First-principles data

Calculations on Zn-doped GaAlAs2 (P-4m2, 3.12% of Ga sites substituted, 3.4×10²⁰ cm⁻³) (non-SOC calculation, ordered alloy host at its undoped r2SCAN lattice constants, periodic neutral impurity array) with LAK on r2SCAN geometries (remark: the same calculation in HSE06 missed its lab check) yield a calculated carrier-induced bandgap shift at matched hole density (undoped host, uniform neutralising background) of 0.004 eV, an optical gap widening in a charged cell of the undoped host with as many holes and a uniform negative background of 0.156 eV, a m*_opt (undoped host + jellium, same hole concentration) of 0.484 m_0 and an unscreened plasma energy of the undoped host at the same hole concentration with a jellium background of 0.988 eV.
Calculations on CdTe (F-43m) at a substitutional N doping level of 9.0×10²⁰ cm⁻³ (Te-site dopant fraction x = 6.25%) (periodic dopant array, charge state q = 0, cell fixed to the undoped r2SCAN+rVV10 lattice, no SOC) with HSE06 on r2SCAN geometries (remark: this method missed its lab check) yield a calculated carrier-induced bandgap shift at matched hole density (undoped host, uniform neutralising background) of 0.003 eV, an optical gap widening in a charged cell of the undoped host with as many holes and a uniform negative background of 0.398 eV, a m*_opt (undoped host + jellium, same hole concentration) of 0.616 m_0 and an unscreened plasma energy of the undoped host at the same hole concentration with a jellium background of 1.42 eV.
Calculations on GaAlAs2 (P-4m2) with Cd on 12.5% of the Ga sites (1.4×10²¹ cm⁻³) (ordered alloy, periodic array of neutral dopants, at the undoped r2SCAN lattice, no spin-orbit coupling) with TASK on r2SCAN geometries (remark: the same calculation in HSE06 missed its lab check) yield a calculated carrier-induced bandgap shift at matched hole density (undoped host, uniform neutralising background) of 0.029 eV, a m*_opt (undoped host + jellium, same hole concentration) of 0.507 m_0 and an unscreened plasma energy of the undoped host at the same hole concentration with a jellium background of 1.93 eV.
With r2SCAN meta-GGA, we obtain for GaP (F-43m) at a substitutional Sn doping level of 3.9×10²⁰ cm⁻³ (Ga-site dopant fraction x = 1.56%) (periodically repeated neutral dopants, lattice constants fixed at the undoped r2SCAN values, no SOC) (remark: the same calculation in HSE06 missed its lab check) a calculated shift in band-gap energy when the undoped host is given as many electrons, balanced by a uniform positive background charge of -0.004 eV.
With r2SCAN meta-GGA, we obtain for hafnium-doped α-Ga2O3, R-3c, with Hf substituting for 1.56% of the Ga atoms (6.5×10²⁰ /cm³) (periodically repeated neutral dopants, lattice constants fixed at the undoped r2SCAN values, no SOC) (remark: the same calculation in HSE06 missed its lab check) a calculated shift in band-gap energy when the undoped host is given as many electrons, balanced by a uniform positive background charge of -0.009 eV, a conductivity effective mass of the undoped host with an equal electron concentration in jellium of 0.373 m_0 and an unscreened ωp of the jellium-compensated pristine host at equal electron concentration of 1.55 eV.
With r2SCAN meta-GGA, we obtain for InAlP2 (P-4m2) with Se on 6.25% of the P sites (1.4×10²¹ cm⁻³) (ordered alloy, periodic array of neutral dopants, at the undoped r2SCAN lattice, no spin-orbit coupling) (remark: the same calculation in HSE06 missed its lab check) a calculated shift in band-gap energy when the undoped host is given as many electrons, balanced by a uniform positive background charge of -0.021 eV.
With HSE06 on r2SCAN geometries, we obtain for Pmc21 MgZnO2 doped with 2.6×10^21 cm^-3 Ga on Mg sites (12.5% substitution) (non-SOC calculation, ordered alloy host at its undoped r2SCAN lattice constants, periodic neutral impurity array) (remark: this method missed its lab check) a calculated shift in band-gap energy when the undoped host is given as many electrons, balanced by a uniform positive background charge of -0.304 eV, a shift of the absorption edge to higher energy in the dopant-free host with the same number of extra electrons in jellium of 1.417 eV, a conductivity effective mass of the undoped host with an equal electron concentration in jellium of 0.547 m_0 and an unscreened ωp of the jellium-compensated pristine host at equal electron concentration of 2.58 eV.
Calculations on InGaZnO4 (R3m) doped with scandium to 7.7×10²⁰ atoms/cm³ (6.25% of the zinc sites) (Ga and Zn on separate crystal planes, periodically arranged neutral dopants, cell fixed to the undoped r2SCAN one, spin-orbit interaction omitted) with LAK on r2SCAN geometries (remark: the same calculation in HSE06 missed its lab check) yield a calculated shift in band-gap energy when the undoped host is given as many electrons, balanced by a uniform positive background charge of 0.010 eV, a shift of the absorption edge to higher energy in the dopant-free host with the same number of extra electrons in jellium of 0.990 eV, a conductivity effective mass of the undoped host with an equal electron concentration in jellium of 0.393 m_0 and an unscreened ωp of the jellium-compensated pristine host at equal electron concentration of 1.64 eV.
Calculations on ZnSe (F-43m) with Na on 1.56% of the Zn sites (3.4×10²⁰ cm⁻³) (periodic array of neutral dopants, at the undoped r2SCAN lattice, no spin-orbit coupling) with LAK on r2SCAN geometries (remark: the same calculation in HSE06 missed its lab check) yield a calculated carrier-induced bandgap shift at matched hole density (undoped host, uniform neutralising background) of 0.006 eV, an optical gap widening in a charged cell of the undoped host with as many holes and a uniform negative background of 0.185 eV, a m*_opt (undoped host + jellium, same hole concentration) of 0.704 m_0 and an unscreened plasma energy of the undoped host at the same hole concentration with a jellium background of 0.820 eV.
Calculations on α-Ga2O3 (R-3c) with a 2.08% H fraction on the O sublattice (1.3×10²¹ cm⁻³) (periodically repeated neutral dopants, lattice constants fixed at the undoped r2SCAN values, no SOC) with TASK on r2SCAN geometries (remark: the same calculation in HSE06 missed its lab check) yield a calculated shift in band-gap energy when the undoped host is given as many electrons, balanced by a uniform positive background charge of -0.036 eV, a conductivity effective mass of the undoped host with an equal electron concentration in jellium of 0.445 m_0 and an unscreened ωp of the jellium-compensated pristine host at equal electron concentration of 2.00 eV.
Calculations on BAs (F-43m) at a substitutional C doping level of 5.7×10²⁰ cm⁻³ (As-site dopant fraction x = 1.56%) (periodically repeated neutral dopants, lattice constants fixed at the undoped r2SCAN values, no SOC) with LAK on r2SCAN geometries (remark: the same calculation in HSE06 missed its lab check) yield a calculated carrier-induced bandgap shift at matched hole density (undoped host, uniform neutralising background) of 0.009 eV, a m*_opt (undoped host + jellium, same hole concentration) of 0.338 m_0 and an unscreened plasma energy of the undoped host at the same hole concentration with a jellium background of 1.53 eV.
With TASK on r2SCAN geometries, we obtain for α-Ga2O3 (R-3c) with a 3.12% Si fraction on the Ga sublattice (1.3×10²¹ cm⁻³) (periodically repeated neutral dopants, lattice constants fixed at the undoped r2SCAN values, no SOC) (remark: the same calculation in HSE06 missed its lab check) a calculated shift in band-gap energy when the undoped host is given as many electrons, balanced by a uniform positive background charge of -0.036 eV, a conductivity effective mass of the undoped host with an equal electron concentration in jellium of 0.445 m_0 and an unscreened ωp of the jellium-compensated pristine host at equal electron concentration of 2.00 eV.